First-principles data

We ran HISS on H_i near the a-HfO2/a-SiO2 interface (amorphous HfO2 layer, 3.8 Å away from interface 1, bonded to 1 oxygen when the charge is +1 and to 3 hafnium when it is -1) (remark: one site in one model; the same calculation in HSE06 missed its lab check) and found that its transition level above valence band of amorphous HfO2 (+1/-1) is 4.58 eV.

We ran HSE06 on interstitial H near the interface of amorphous HfO2 on amorphous Al2O3 (4.5 Å into the amorphous HfO2 from interface 2, bonded to 1 O at charge +1, bonded to 2 Hf at charge -1) (remark: one site in one model; not converged with the cell's size; this method missed its lab check) and found that its transition level above valence band of amorphous HfO2 (+1/-1) is 3.44 eV, its transition level below conduction band of amorphous HfO2 (+1/-1) is 2.11 eV, its transition level above valence band of amorphous Al2O3 (+1/-1) is 3.18 eV and its transition level below conduction band of amorphous Al2O3 (+1/-1) is 2.26 eV.